First-principles data

crystal, space group, system, method, remark, result
rhombohedral potassium rubidium tin oxide (KRbSn₂O₃), No. 166, -, MACE-MPA-0 (machine-learned potential), -, lowest optical phonon at the zone centre (negative if imaginary) 20.93 cm⁻¹
rhombohedral zinc yttrium oxide (Zn₃Y₂O₆), No. 160, -, MACE-MPA-0 (machine-learned potential), -, lowest optical phonon at the zone centre (negative if imaginary) 55.71 cm⁻¹
hexagonal GdPdSn intermetallic, No. 189, -, MACE-MPA-0 (machine-learned potential), -, lowest optical phonon at the zone centre (negative if imaginary) 75.53 cm⁻¹
orthorhombic Fe₃Co₃Mn₂ intermetallic, No. 69, -, DFT-PBEsol, doubtful, lowest optical phonon at the zone centre (negative if imaginary) 137.7 cm⁻¹
trigonal Mn₅Pd intermetallic, No. 164, -, PET-OMat-S (machine-learned potential), -, lowest optical phonon at the zone centre (negative if imaginary) 69.17 cm⁻¹
tetragonal Mg₂SnGeP₄, No. 82, -, DFT-PBEsol, -, lowest optical phonon at the zone centre (negative if imaginary) 89.00 cm⁻¹; mean electronic relative permittivity 9.556; long-wavelength refractive index (mean over directions) 3.091
monoclinic CuZnS₂O₈, No. 12, -, SevenNet-l3i5 (machine-learned potential), -, lowest optical phonon at the zone centre (negative if imaginary) 62.56 cm⁻¹
tetragonal Sc₂AsSb, No. 123, -, DFT-PBEsol, -, lowest optical phonon at the zone centre (negative if imaginary) 83.03 cm⁻¹
Tl2MnF6, P-3m1, -, DFT-r2SCAN, -, lowest optical phonon at the zone centre (negative if imaginary) 39.26 cm⁻¹
monoclinic cesium gold chloride (Cs₅AuCl₄), No. 12, -, PET-OMAD-S+D3(BJ) (machine-learned potential), -, lowest optical phonon at the zone centre (negative if imaginary) 29.44 cm⁻¹
tetragonal magnesium mercury sulfide (Mg₂Hg₃S₅), No. 119, -, PET-OMAD-S (machine-learned potential), -, lowest optical phonon at the zone centre (negative if imaginary) 23.51 cm⁻¹
orthorhombic hafnium germanate, No. 59, -, PET-OMat-S (machine-learned potential), -, lowest optical phonon at the zone centre (negative if imaginary) -98.62 cm⁻¹
tetragonal yttrium rhodium phosphide (YRhP), No. 109, -, PET-OMat-S (machine-learned potential), -, lowest optical phonon at the zone centre (negative if imaginary) 95.40 cm⁻¹
tetragonal strontium cobalt phosphide (SrCo₄P₃), No. 123, -, PET-OMat-S (machine-learned potential), -, lowest optical phonon at the zone centre (negative if imaginary) 108.5 cm⁻¹
trigonal silver silicide (Ag₇Si₂), No. 164, -, PET-OMat-S (machine-learned potential), -, lowest optical phonon at the zone centre (negative if imaginary) 23.11 cm⁻¹
Na3Cu3Sb2Se2S6, P1, -, MACE-MPA-0 (machine-learned potential), -, lowest optical phonon at the zone centre (negative if imaginary) 40.86 cm⁻¹
tetragonal lanthanum molybdenum oxide (LaMoO₄), No. 141, -, MACE-MPA-0 (machine-learned potential), -, lowest optical phonon at the zone centre (negative if imaginary) 62.00 cm⁻¹
hcp Mg, P63/mmc, +2% biaxial strain in the (0001) plane, DFT-PBEsol, "doubtful: the k-mesh, or the interpolation on it, may be too coarse", lowest optical phonon at the zone centre (negative if imaginary) 130.1 cm⁻¹
Mg3PdGa2Al3, P-62m, -, DFT-r2SCAN, -, lowest optical phonon at the zone centre (negative if imaginary) 116.6 cm⁻¹
rhombohedral zirconium orthogermanate, No. 166, -, rigid-ion Morse (force field), -, lowest optical phonon at the zone centre (negative if imaginary) -157.6 cm⁻¹
hunchunite (Au₂Pb), -, (001) plane strained biaxially by -1.5%, AM05, -, lowest optical phonon at the zone centre (negative if imaginary) -26.28 cm⁻¹
cubic LiTiIrSn intermetallic, No. 216, -, BLYP, -, lowest optical phonon at the zone centre (negative if imaginary) 146.4 cm⁻¹
trigonal platinum cobalt silicide (Pt₂Co₃Si₄), No. 156, -, PET-OMat-S (machine-learned potential), -, lowest optical phonon at the zone centre (negative if imaginary) 57.79 cm⁻¹
tetragonal Y₂Zn₂Pb intermetallic, No. 127, -, DFT-PBEsol, -, lowest optical phonon at the zone centre (negative if imaginary) 52.79 cm⁻¹
C6H6In2F2O4, P-1, -, SevenNet-0+D3(BJ) (machine-learned potential), -, lowest optical phonon at the zone centre (negative if imaginary) 57.45 cm⁻¹
trigonal Pb₂As₂S₃Po₂, No. 164, -, DFT (LDA), -, lowest optical phonon at the zone centre (negative if imaginary) 26.02 cm⁻¹
monoclinic TaAu₆Ag intermetallic, No. 12, -, SevenNet-l3i5 (machine-learned potential), -, lowest optical phonon at the zone centre (negative if imaginary) 45.44 cm⁻¹
SrPdSe, I41md, -, PET-OMat-S (machine-learned potential), -, lowest optical phonon at the zone centre (negative if imaginary) 52.20 cm⁻¹
hexagonal MgCdCu₃Sn intermetallic, No. 186, -, DFT-PBEsol, -, lowest optical phonon at the zone centre (negative if imaginary) 51.85 cm⁻¹
tetragonal AuAg₄ intermetallic, No. 139, -, PET-MAD-S 1.6 (machine-learned potential), -, lowest optical phonon at the zone centre (negative if imaginary) 53.41 cm⁻¹
cubic Ta₆AgAu intermetallic, No. 200, -, EAM (force field), -, lowest optical phonon at the zone centre (negative if imaginary) 68.79 cm⁻¹
trigonal Ga₂Sc₄N₃P₃, No. 156, -, DFT-PBEsol, -, lowest optical phonon at the zone centre (negative if imaginary) -46.87 cm⁻¹